triclinic C<sub>12</sub>H<sub>18</sub>N<sub>8</sub>O<sub>2</sub> (No. 2) by r2SCAN+rVV10 shifted to the HSE06 gap => n(589 nm) at 24° from the b axis 1.52, 589 nm refractive index for polarization 31° off the c-axis 1.75, principal refractive index at 589 nm (40° from a) 1.90
MnFe2Br8 (C2/m) by r2SCAN+U+rVV10 shifted to the HSE06 gap => n (E ∥ b, λ = 589 nm) 2.06, 589 nm refractive index for polarization 26° off the c-axis 2.26, principal refractive index at 589 nm (29° from a) 2.30
tetragonal Al1 Po2 Tl1 (No. 140) by r2SCAN shifted to the HSE06 gap + spin-orbit coupling => refractive index at 589 nm (E ⊥ c) 3.88, n (E ∥ c, λ = 589 nm) 4.52
NaCuZr2Se5 (Cmcm) by r2SCAN shifted to the HSE06 gap => refractive index at 589 nm for light polarized along a 3.53, n (E ∥ b, λ = 589 nm) 2.97, n (E ∥ c, λ = 589 nm) 4.13
trigonal calcium zinc vanadium fluoride (CaZnVF<sub>6</sub>) (No. 163) by r2SCAN+U shifted to the HSE06 gap => refractive index at 589 nm (E ⊥ c) 1.50, n (E ∥ c, λ = 589 nm) 1.49
orthorhombic rubidium plutonium oxide (RbPu<sub>2</sub>O<sub>7</sub>) (No. 74) by r2SCAN shifted to the HSE06 gap => refractive index at 589 nm for light polarized along a 2.35, n (E ∥ b, λ = 589 nm) 2.52, n (E ∥ c, λ = 589 nm) 2.31
orthorhombic Nb1 O5 P1 (No. 33) by r2SCAN shifted to the HSE06 gap => refractive index at 589 nm for light polarized along a 1.92, n (E ∥ b, λ = 589 nm) 1.94, n (E ∥ c, λ = 589 nm) 2.00
orthorhombic H2 O5 Sr3 V2 (No. 71) by r2SCAN shifted to the HSE06 gap => refractive index at 589 nm for light polarized along a 2.12, n (E ∥ b, λ = 589 nm) 2.21, n (E ∥ c, λ = 589 nm) 2.16
orthorhombic Cu1 Pb1 S1 Sc1 Se2 (No. 63) by r2SCAN shifted to the HSE06 gap + spin-orbit coupling => refractive index at 589 nm for light polarized along a 4.13, n (E ∥ b, λ = 589 nm) 4.02, n (E ∥ c, λ = 589 nm) 4.18
trigonal barium hafnium titanium oxide (Ba<sub>3</sub>Hf<sub>2</sub>TiO<sub>9</sub>) (No. 164) by r2SCAN shifted to the HSE06 gap => refractive index at 589 nm (E ⊥ c) 2.15, n (E ∥ c, λ = 589 nm) 2.14
tetragonal barium calcium indium oxide (Ba<sub>2</sub>CaIn<sub>2</sub>O<sub>6</sub>) (No. 139) by r2SCAN shifted to the HSE06 gap => refractive index at 589 nm (E ⊥ c) 2.04, n (E ∥ c, λ = 589 nm) 2.01
triclinic C<sub>24</sub>H<sub>24</sub>O<sub>2</sub>S<sub>6</sub> (No. 2) by r2SCAN+rVV10 shifted to the HSE06 gap => n(589 nm) at 46° from the b axis 1.25, 589 nm refractive index for polarization 29° off the c-axis 1.60, n(589 nm) at 58° from the b axis 2.86
AuSCl (P-1) by r2SCAN+rVV10 shifted to the HSE06 gap => 589 nm refractive index for polarization 39° off the c-axis 2.56, n(589 nm) at 40° from the b axis 2.78, principal refractive index at 589 nm (40° from a) 3.25
inverse perovskite Ba<sub>3</sub>GeO (No. 62) by r2SCAN+rVV10 shifted to the HSE06 gap => refractive index at 589 nm for light polarized along a 3.12, n (E ∥ b, λ = 589 nm) 3.19, n (E ∥ c, λ = 589 nm) 3.21
RbTl2IF2 (P21/m) by r2SCAN+rVV10 shifted to the HSE06 gap => n (E ∥ b, λ = 589 nm) 2.07, principal refractive index at 589 nm (34° from a) 2.09, 589 nm refractive index for polarization 47° off the c-axis 2.23
monoclinic thallium yttrium neptunium telluride (Tl<sub>3</sub>Y<sub>2</sub>NpTe<sub>6</sub>) (No. 12) by r2SCAN+rVV10 shifted to the HSE06 gap => refractive index at 589 nm for light polarized nearly perpendicular to the ab plane 3.33, n (E ∥ b, λ = 589 nm) 3.91, principal refractive index at 589 nm (4° from a) 3.95